When Au3Pd2La2 (C2/m) is calculated with PET-OMAD-S (machine-learned potential), the volume per atom is 21.1 Å3/atom.
We ran GGA-PBEsol on ZnAuHf4N2 (11-20) (P-6m2) (6.4 Å film) and found that its surface energy is 2.01 J/m².
When InScSi2O7 (C2) is calculated with LDA, the electron effective mass is 0.53 m_0.
When Cu substituting for Ni in CaNi2O5 (Cmcm) (25% Cu) is calculated with PBEsol+SOC (remark: not the ground state; doubtful), the total magnetic moment per cell is 4.862 μ_B.
When rock-salt niobium carbide (Fm-3m) is calculated with HSE12s, the near-Fermi-level density of states (DOS, window half-width ≈ 0.4 eV) is 0.315 states/eV per atom.
When I_Br (site 1 of 4) in molybdenum tribromide (Pmmn) (1 in 24) is calculated with HSE06, the theoretical widest DOS gap near the Fermi level EF is 2.902 eV, the theoretical E_gap (HOMO-LUMO) is 2.902 eV, the total magnetic moment per cell is 0.000 μ_B and the max. atomic spin moment ms is 2.306 μ_B.
We ran GGA-PBEsol on Ba substituting for La in LaTaO4 (Cmc21) (1 in 4) and found that its energy of substitution is 3.76 eV.
When PtK2H4 (1 0 0) (P4_2/mnm) (13.9 Å film) is calculated with GGA-PBEsol, the conduction band minimum below the vacuum level is 1.81 eV.